Task: estimate the DFT (PBEsol) result for In2Ga2BAs5 (I-4m2).
Answer: elastic constant C44 45.46 GPa, Poisson's ratio (Hill average) 0.284, Vickers hardness (empirical estimate) 5.312 GPa, longitudinal speed of sound in a polycrystal 4.592 km/s, transverse speed of sound in a polycrystal 2.523 km/s and elastic Debye temperature 295.9 K

Q: What does HSE06 hybrid DFT give for ZrCoSi (Pnma)?
A: The density of states within about 0.4 eV of the Fermi level is 0.456 states/eV per atom.

Q: What does DFT (PBEsol) give for a neutral chlorine-site vacancy (site 1 of 2) in Na2PbCdCl6 (R3) (relative to the pure elements, supercell of 30 atoms)?
A: The defect formation energy is 3.4 eV.

Task: estimate the SCAN+rVV10 result for the (010) surface of CrSi2 (Fddd) (9.5 Å film) (remark: doubtful).
Answer: net moment 0.3 μB/atom

Task: estimate the HSE06 hybrid DFT result for ordered MgAl0.5Ga1.5S2Se2 (P1).
Answer: volume 24 Å³/atom

Q: What does DFT (PBEsol) give for PtCoRh3Ni3 (Pmm2)?
A: The net moment is 0.6 μB/atom.

Task: estimate the vdW-DF2 result for ScAg3Zn8 (P3m1) (remark: doubtful).
Answer: energy of mixing from ScZn2 and AgZn2 in the P63/mmc structure -22.83 meV/atom

Q: What does HISS give for the (0001) face of Nb4Rh (R-3m) (13.8 Å slab)?
A: The calculated band gap is 0.0 eV.